Computed values

Calculations on Mo(111) with adsorbed SiH2Br2 with optB88-vdW//rev-vdW-DF2 (remark: the same calculation in rev-vdW-DF2 missed its lab check; some starts fell apart, so it may be short-lived) yield an adsorption energy E_ads (negative = bound) of -0.94 eV and a formation energy relative to HBr(g), SiH4(g) and H2(g) of -2.51 eV. Calculations on ZrCl4 adsorbed on OH-terminated amorphous SiO2 (4.1 OH nm⁻²) (adsorbed without dissociation, 0.69/nm²) with RPBE-D3//r²SCAN+rVV10 (remark: the same calculation in r2SCAN+rVV10 missed its lab check; distant slab atoms move, so it may depend on the cell's size; one small patch, and a learned potential made the glass; the surface is metastable, as it has a lower form) yield an adsorption energy (negative if bound) of -0.88 eV. With RPBE-D3//r²SCAN+rVV10, we obtain for EtCOOH adsorbed on hydroxylated anatase TiO2(001), with 4.7 terminal OH per nm² (adsorbed without dissociation, 0.78/nm²) (remark: not checked against measurements; the real surface's reconstruction is left out) an adsorption energy (negative if bound) of -0.57 eV. Calculations on H2 on hydroxylated monoclinic HfO2(-111) with 2.3 terminal and 2.3 bridging OH per nm² (adsorbed without dissociation, 0.76/nm²) with ωB97M-V//r²SCAN+rVV10 (remark: not checked against measurements) yield an adsorption energy (negative if bound) of -0.21 eV. With optB88-vdW//rev-vdW-DF2, we obtain for SiCl3F* on Si-terminated TaSi2(10-12) (remark: the same calculation in rev-vdW-DF2 missed its lab check) an adsorption energy E_ads (negative = bound) of -0.50 eV and a formation energy w.r.t. HF(g) + SiH4(g) + HCl(g) + H2(g) of -4.27 eV. With rev-vdW-DF2, we obtain for Ru(10-15) with adsorbed CH3CH(CH3)CH2CH(CH3)CH3 (remark: this method missed its lab check) an adsorption energy E_ads (negative = bound) of -1.08 eV and a ΔE_form (ref. CH4(g) and H2(g)) of 2.66 eV. Calculations on NbCl5 precursor or reactant on a fluorinated α-Al2O3(0001) surface with 15.3 bridging fluorine atoms per nm² (adsorbed without dissociation, 0.73/nm²) with RPBE-D3//r²SCAN+rVV10 (remark: not checked against measurements) yield an adsorption energy (negative if bound) of -0.39 eV. With RPBE//rev-vdW-DF2, we obtain for AlBr2Cl adsorbed on an aluminum-terminated γ-TiAl(110) slab (remark: the same calculation in rev-vdW-DF2 missed its lab check) an adsorption energy E_ads (negative = bound) of -1.25 eV and an energy of formation from Al(s), HBr(g), HCl(g) and H2(g) of -4.15 eV. Calculations on Si3H8 on clean Cu(111) (adsorbed without dissociation, 1.14/nm²) with rev-vdW-DF2 (remark: the same calculation in r2SCAN+rVV10 missed its lab check; partly dissociated, with a bond stretched by over 18%) yield an adsorption energy (negative if bound) of -1.36 eV. Calculations on HBr on clean Ir(111) (adsorbed without dissociation, 0.98/nm²) with RPBE (remark: the same calculation in r2SCAN+rVV10 missed its lab check; at best metastable, as a reacted form is lower in r2SCAN+rVV10) yield an adsorption energy (negative if bound) of -0.02 eV. With RPBE, we obtain for NH3 on clean Au(111) (adsorbed without dissociation, 0.86/nm²) (remark: the same calculation in r2SCAN+rVV10 missed its lab check; the real surface's reconstruction is left out) an adsorption energy (negative if bound) of -0.18 eV. Calculations on Zr(NEtMe)4 adsorbed on hydroxylated hexagonal La2O3(0001), with 10.0 OH per nm² (adsorbed without dissociation, 0.83/nm²) with ωB97M-V//r²SCAN+rVV10 (remark: not checked against measurements; one of several forms of this termination; the surface is metastable, as it has a lower form; a bond of the surface opens) yield an adsorption energy (negative if bound) of -2.05 eV.